Computed values

* monoclinic Ge2SnTeS3 (space group Cm): DFT-PBEsol bulk modulus 33 GPa
* orthorhombic titanium tantalum phosphide TiTaP (space group Pmmn), on the lattice of TiVP: HSE03 mean density of states in a window of roughly ±0.2 eV centred on E_F 0.381 states/eV per atom
* Sn3ZnO4 (space group Amm2), -2% biaxial strain in the (001) plane: HSE06+D3 calculated bandgap 1.12 eV
* orthorhombic Al3GaP2As2 (space group Amm2), -1.6% uniaxial strain along [100]: DFT (r2SCAN) softest optical mode frequency at q = 0 (negative if unstable) 79.94 1/cm, direction-averaged optical dielectric constant 8.341, static refractive index n(0) averaged over directions 2.888